Relaxed structures from a DFT study of the gas-phase oxidative addition Rh(hfac)(CO)2 + SiH2Cl2 → RhH(SiHCl2)(hfac)(CO)2; hfac: hexafluoroacetylacetonate

They can include metastable forms and fragments. Learned potentials proposed many of the starting structures.

A free molecule (7 C, 2 Cl, 6 F, 3 H, 4 O, 1 Rh and 1 Si atoms, singlet), relaxed in ωB97X-D3(BJ):
24
pbc="F F F"
Rh -1.067 0.066 -1.156
C 0.267 -0.104 -2.563
O 1.046 -0.146 -3.377
C -2.559 0.354 0.062
O -3.411 0.579 0.764
Cl -4.286 -1.453 -1.921
Si -2.248 -1.641 -2.13
H -1.88 -2.936 -1.522
Cl -1.905 -1.825 -4.15
H -1.856 0.93 -2.155
O 0.047 1.726 -0.247
C 0.888 1.605 0.672
C 1.323 0.447 1.339
H 2.071 0.556 2.12
C 0.847 -0.841 1.058
O -0.003 -1.215 0.214
C 1.417 -2.026 1.878
F 2.331 -1.646 2.785
F 1.997 -2.913 1.055
F 0.423 -2.649 2.531
C 1.504 2.963 1.095
F 2.097 3.545 0.041
F 2.42 2.844 2.069
F 0.537 3.783 1.538
